bare W(110), reaction Ta(NMe2)5 → Ta(NMe2)4* + NMe2* (Ta(NMe2)5 = pentakis(dimethylamido)tantalum) at a full inhibitor layer of acetylacetone (enol) (bound by Hacac → C5H7O2* + ½ H2; 2.7 per nm²), less one molecule per cell,, 1.48 nm² cell / optB88-vdW//r2SCAN+rVV10 (remark: not checked against measurements) / ΔE‡ relative to the separated reactants 0.28 eV / activation energy from the adsorbed state 1.47 eV / increase in TS energy caused by the inhibitor, relative to the uninhibited surface, each at its best site 2.23 eV
Mo (110), bare, reaction Ru(tmm)(CO)3 → C7H5O3Ru* + H* (by C-H scission; Ru(tmm)(CO)3 = tricarbonyl(trimethylenemethane)ruthenium) at a full inhibitor layer of acetic acid (bound by AcOH → C2H3O* + O* + ½ H2; 3.9 per nm²), slab cell with a surface area of 1.54 nm² / r2SCAN+rVV10 (remark: not checked against measurements; an unconfirmed saddle; the inhibitors move aside, over an unknown barrier) / ΔE‡ relative to the separated reactants 0.10 eV / activation energy from the adsorbed state 0.62 eV / increase in TS energy caused by the inhibitor, relative to the uninhibited surface, each at its best site 5.29 eV
amorphous Al2O3 with 7.2 OH per nm², reaction O-H* + BCl3 → O-BCl2* + HCl, 1.11 nm² cell / ωB97M-V//r2SCAN+rVV10 (remark: r2SCAN+rVV10 missed its lab check on barriers; a lower path may exist; one patch of a glass that a learned potential made; other bonds change too; the saddle may be that of another motion; the slab has a lower form) / ΔE‡ relative to the separated reactants -1.30 eV
TiN (100), bare, reaction Ru(tmm)(CO)3 → Ru(tmm)(CO)2* + CO* (Ru(tmm)(CO)3 = tricarbonyl(trimethylenemethane)ruthenium) at a full inhibitor layer of hexanethiol (bound by HexSH → C6H13S* + ½ H2; 5.6 per nm²), less one molecule per cell,, slab cell with a surface area of 1.78 nm² / rev-vdW-DF2//r2SCAN+rVV10 (remark: not checked against measurements; a higher saddle may lie on the way; from a constrained structure, not a true saddle) / ΔE‡ relative to the separated reactants 2.14 eV / increase in TS energy caused by the inhibitor, relative to the uninhibited surface, each at its best site 2.44 eV
a-Si$_{3}$N$_{4}$ surface bearing 4.3 NH$_{2}$ groups and 4.3 NH groups per nm², reaction WF6 → WF5* + F* at a full inhibitor layer of acetic acid (bound by AcOH + NH2* → C2H3O2* + NH3; 4.3 per nm²), less one molecule per cell,, slab cell with a surface area of 1.16 nm² / r2SCAN+rVV10 (remark: not checked against measurements; its edge-sharing tetrahedra may be unusually reactive; one patch of a glass that a learned potential made; the slab has a lower form) / ΔE‡ relative to the separated reactants -0.23 eV / activation energy from the adsorbed state 0.61 eV / increase in TS energy caused by the inhibitor, relative to the uninhibited surface, each at its best site 0.31 eV / final-state energy with products adsorbed, relative to reactants at infinite separation -1.15 eV
Cu (111), bare, reaction [C2H3O2]* + HfCp2Cl2 → Cl* + [C2H3O2]Hf(C5H5)2Cl* (HfCp2Cl2 = dichlorobis(cyclopentadienyl)hafnium) at a full inhibitor layer of acetic acid (bound by AcOH → C2H3O2* + ½ H2; 6.7 per nm²), slab cell with a surface area of 1.48 nm² / r2SCAN+rVV10 (remark: not checked against measurements; a higher saddle may lie on the way; a surface atom is drawn up, over an unknown barrier; an unconfirmed saddle) / ΔE‡ relative to the separated reactants 0.91 eV / activation energy from the adsorbed state 1.33 eV
bare Ru(0001), reaction HfCp(NMe2)3 → C11H22HfN3* + H* (by C-H scission; HfCp(NMe2)3 = (cyclopentadienyl)tris(dimethylamido)hafnium) at a full inhibitor layer of 1,3-dimethylimidazol-2-ylidene (bound by IMe → C5H7N2* + ½ H2; 3.8 per nm²), 1.57 nm² cell / rev-vdW-DF2//r2SCAN+rVV10 (remark: not checked against measurements; from a constrained structure, not a true saddle) / ΔE‡ relative to the separated reactants 3.36 eV / activation energy from the adsorbed state 3.95 eV / increase in TS energy caused by the inhibitor, relative to the uninhibited surface, each at its best site 5.69 eV
methylated amorphous SiO$_{2}$ with 2.8 × 10¹⁴ Si-CH$_{3}$/cm² and 1.4 × 10¹⁴ OH/cm² (SiOCH model), reaction [C2H3O2]* + Ru(cymene)(chd) → [C2H3O2]Ru(cymene)* + chd (Ru(cymene)(chd) = (1,3-cyclohexadiene)(p-cymene)ruthenium) at a full inhibitor layer of acetic acid (bound by AcOH + OH* → C2H3O2* + H2O; 0.7 per nm²), slab cell with a surface area of 1.45 nm² / ωB97M-V//r2SCAN+rVV10 (remark: not checked against measurements; from a constrained structure, not a true saddle; one patch of a glass that a learned potential made; the constraint may raise the top; the slab may have a lower form; the true top may be higher) / ΔE‡ relative to the separated reactants 2.62 eV / activation energy from the adsorbed state 3.51 eV
OH-terminated a-MoO$_{3}$ (4.1 OH/nm²) as a model for molybdenum native oxide, reaction O-H* + MoCl5 → O-MoCl4* + HCl at a full inhibitor layer of aniline (bound by aniline + OH* → C6H6N* + H2O; 2.7 per nm²), less one molecule per cell,, slab cell with a surface area of 1.46 nm² / rev-vdW-DF2//r2SCAN+rVV10 (remark: not checked against measurements; from a constrained structure, not a true saddle; one patch of a glass that a learned potential made; the constraint may raise the top) / ΔE‡ relative to the separated reactants -0.56 eV / activation energy from the adsorbed state 1.10 eV / increase in TS energy caused by the inhibitor, relative to the uninhibited surface, each at its best site -0.34 eV
amorphous TiO2 with 4.1 OH per nm², reaction [C6H6N]* + MoCl5 → Cl* + [C6H6N]MoCl4 at a full inhibitor layer of aniline (bound by aniline + OH* → C6H6N* + H2O; 2.7 per nm²), 1.46 nm² cell / HSE06-D3(BJ)//r2SCAN+rVV10 (remark: not checked against measurements; from a constrained structure, not a true saddle; one patch of a glass that a learned potential made; the products lie above the transition state) / ΔE‡ relative to the separated reactants -1.55 eV
amorphous Ta$_{2}$O$_{5}$ surface with an OH density of 4.7 nm⁻², reaction O-H* + Ru(tmm)(CO)3 → O-Ru(CO)3(tmm·H)* (Ru(tmm)(CO)3 = tricarbonyl(trimethylenemethane)ruthenium) at a full inhibitor layer of bis(dimethylamino)dimethylsilane (bound by SiMe2(NMe2)2 + H* → SiC4H12N* + C2H7N; 3.1 per nm²), slab cell with a surface area of 1.27 nm² / HSE06-D3(BJ)//r2SCAN+rVV10 (remark: not checked against measurements; from a constrained structure, not a true saddle; one patch of a glass that a learned potential made; the slab has a lower form; the true top may be higher) / ΔE‡ relative to the separated reactants 2.32 eV / activation energy from the adsorbed state 2.77 eV / increase in TS energy caused by the inhibitor, relative to the uninhibited surface, each at its best site 2.19 eV
amorphous SiC:H dielectric whose H atomic fraction is 42% (represented by Si$_{40}$C$_{44}$H$_{60}$), reaction Si-H + HCl → Si-Cl + H2 of one molecule with one Si-H bond, min. found across such bonds / rev-vdW-DF2 on r2SCAN+rVV10 geometries (remark: barely checked against measurements; the glass is a bond-switching model; probably about 0.2 eV too low, to judge by coupled cluster on molecules) / energy of the transition state with respect to the separated reactants (free molecule and glass) 0.67 eV
disordered RuO$_{2}$ adlayer on Ru(0001) with surface OH coverage of 3.8 per nm² (model of native RuOx on Ru), reaction O-[C3H9Si]* + Ru(EtCp)2 → O-Ru(EtCp)* + [C3H9Si]EtCp (Ru(EtCp)2 = bis(ethylcyclopentadienyl)ruthenium) at a full inhibitor layer of (dimethylamino)trimethylsilane (bound by SiMe3(NMe2) + H* → SiC3H9* + C2H7N; 2.5 per nm²), slab cell with a surface area of 1.57 nm² / r2SCAN+rVV10 (remark: not checked against measurements; from a constrained structure, not a true saddle; one patch of a glass that a learned potential made) / ΔE‡ relative to the separated reactants 3.69 eV / activation energy from the adsorbed state 4.40 eV
amorphous HfSiO4, reaction Hf-O + NH3 → Hf-NH2 + H-O of one molecule with one Hf-O bond, at one 1.97 Å bond picked for a low transition state and for a low product, with the attacked Hf bonded to 6 O, and the leaving O to 2 Hf at an angle of 107° to the bond / PBE0-D3(BJ) on r2SCAN+rVV10 geometries (remark: barely checked against measurements; a learned potential made the glass; other bonds change too; probably about 0.2 eV too low, to judge by coupled cluster on molecules; the search is unsure in glasses with a metal; the attacked bond doesn't fully break) / energy of the transition state with respect to the separated reactants (free molecule and glass) 0.02 eV
Co (0001), bare, reaction Hf(NMe2)4 → Hf(NMe2)3* + NMe2* (Hf(NMe2)4 = tetrakis(dimethylamido)hafnium) at a full inhibitor layer of acetic acid (bound by AcOH → C2H3O2* + ½ H2; 6.8 per nm²), slab cell with a surface area of 1.47 nm² / rev-vdW-DF2//r2SCAN+rVV10 (remark: not checked against measurements; a structure isn't fully relaxed; from a constrained structure, not a true saddle; the inhibitors move aside, over an unknown barrier) / ΔE‡ relative to the separated reactants 3.04 eV / activation energy from the adsorbed state 3.60 eV
amorphous phase of Hf$_{2}$Si$_{2}$O$_{5}$N$_{2}$, reaction Hf-O + H2O → Hf-OH + H-O of one molecule with one Hf-O bond, at one 1.89 Å bond picked as typical, with the attacked Hf bonded to 3 O and 2 N, and the leaving O to 1 Si and 1 Hf at an angle of 157° to the bond / rev-vdW-DF2 on r2SCAN+rVV10 geometries (remark: barely checked against measurements; a learned potential made the glass; probably about 0.2 eV too low, to judge by coupled cluster on molecules; the search is unsure in glasses with a metal; the attacked bond doesn't fully break) / energy of the transition state with respect to the separated reactants (free molecule and glass) 1.16 eV / E$_{TS}$ − E(lowest state of the molecule beside the bond) 1.53 eV
OSG (SiCOH) with a Si-CH$_{2}$-Si to Si-O-Si ratio of 1:3 (Si$_{32}$C$_{16}$O$_{48}$H$_{32}$ cell), reaction Si-C + NH3 → Si-NH2 + H-C of one molecule with one Si-C bond, min. found across such bonds / rev-vdW-DF2 on r2SCAN+rVV10 geometries (remark: barely checked against measurements; the glass is a bond-switching model; probably about 0.2 eV too low, to judge by coupled cluster on molecules) / energy of the transition state with respect to the separated reactants (free molecule and glass) 1.51 eV
low-k organosilicate glass (SiCOH) with a 1:3 CH3:Si ratio (Si$_{30}$C$_{10}$O$_{55}$H$_{30}$ supercell), reaction Si-CH3 + NH3 → Si-NH2 + CH4 of one molecule with one Si-CH3 bond, min. found across such bonds / PBE0-D3(BJ) on r2SCAN+rVV10 geometries (remark: barely checked against measurements; the glass is a bond-switching model; probably about 0.2 eV too low, to judge by coupled cluster on molecules) / energy of the transition state with respect to the separated reactants (free molecule and glass) 1.89 eV
amorphous Al2SiO5, reaction Si-O + H2O → Si-OH + H-O of one molecule with one Si-O bond, lowest found in a search over such bonds / PBE0-D3(BJ) on r2SCAN+rVV10 geometries (remark: barely checked against measurements; a learned potential made the glass; probably about 0.2 eV too low, to judge by coupled cluster on molecules; the search is unsure in glasses with a metal; the attacked bond doesn't fully break) / energy of the transition state with respect to the separated reactants (free molecule and glass) -0.33 eV
amorphous phase of SrTiO$_{3}$, reaction Sr-O + H2O → Sr-OH + H-O of one molecule with one Sr-O bond, at one 2.63 Å bond chosen for a low-lying TS, where the attacked Sr has 7 O neighbors and the leaving O has 1 Ti and 3 Sr, at 90°, 118° and 145° to the bond / PBE0-D3(BJ) on r2SCAN+rVV10 geometries (remark: barely checked against measurements; a learned potential made the glass; other bonds change too; probably about 0.2 eV too low, to judge by coupled cluster on molecules; the search is unsure in glasses with a metal; the attacked bond doesn't fully break) / energy of the transition state with respect to the separated reactants (free molecule and glass) -1.02 eV
amorphous Si$_{44}$N$_{62}$H$_{26}$ (a model of SiN:H at 20 at.% H concentration), reaction Si-N + CH3OH → Si-OCH3 + H-N of one molecule with one Si-N bond, average of 3 typical bonds / r2SCAN+rVV10 (remark: barely checked against measurements; the glass is a bond-switching model; probably about 0.2 eV too low, to judge by coupled cluster on molecules; many such bonds gave no path; at some sites the attacked bond doesn't fully break; a higher saddle may lie on the way; at some sites it includes a lasting rearrangement of the glass) / energy of the transition state with respect to the separated reactants (free molecule and glass) 2.75 eV
Cu$_{2}$O(100) with a bridging OH density of 5.6 nm⁻², as a model of the native oxide on Cu, reaction Ru(EtCp)2 → C14H17Ru* + H* (by C-H scission, and then H2O leaves to the gas; Ru(EtCp)2 = bis(ethylcyclopentadienyl)ruthenium) at a full inhibitor layer of (dimethylamino)trimethylsilane (bound by SiMe3(NMe2) + H* → SiC3H9* + C2H7N; 2.8 per nm²), less one molecule per cell,, slab cell with a surface area of 1.43 nm² / r2SCAN+rVV10 (remark: not checked against measurements; from a constrained structure, not a true saddle; the highest top is that of the by-product's leaving; the true top may be higher) / ΔE‡ relative to the separated reactants 0.88 eV / activation energy from the adsorbed state 1.75 eV / energy of an earlier top, at which the bonds change (relative to the separated reactants) 0.61 eV
amorphous HfO$_{2}$ surface with an OH density of 6.7 nm⁻², reaction [C6H13S]* + HfCp(NMe2)3 → NMe2* + [C6H13S]Hf(C5H5)(NMe2)2 (HfCp(NMe2)3 = (cyclopentadienyl)tris(dimethylamido)hafnium) at a full inhibitor layer of hexanethiol (bound by HexSH + OH* → C6H13S* + H2O; 4.2 per nm²), slab cell with a surface area of 1.19 nm² / r2SCAN+rVV10 (remark: not checked against measurements; a higher saddle may lie on the way; from a constrained structure, not a true saddle; one patch of a glass that a learned potential made) / ΔE‡ relative to the separated reactants 2.13 eV / activation energy from the adsorbed state 2.83 eV